Calculated properties

A Ga atom (with a share of the trapped electrons; neighbours O at 1.84, 1.87 and 1.88 Å; nearest metal In at 2.63 Å; 5.1 Å from the defect) at interstitial H (charge -1; as a hydroxyl; nearest metals Zn at 2.3 Å, Ga at 2.3 Å, In at 2.6 Å, Ga at 2.7 Å and Ga at 3.2 Å) in non-crystalline InGaZnO<sub>4</sub> was studied in r²SCAN (remark: a learned potential made the glass; it may ionize in a larger cell; metals trap two of the electrons, and in HSE06 such forms are almost never as stable as charge +1; includes a lasting rearrangement of the glass), where its gain of s electrons in the atom's sphere (relative to the same atom without the defect) equals 0.08.